crystal	symmetry	method	remark	energy of mixing from InGaSe2 and InGaS2 in the I4/mcm structure [meV/atom]
ordered In₀.₅Ga₀.₅Se₀.₅S₀.₅	Ima2	PET-OMat-S (machine-learned potential)	doubtful: the cell and its end members may not have kept one structure	3.312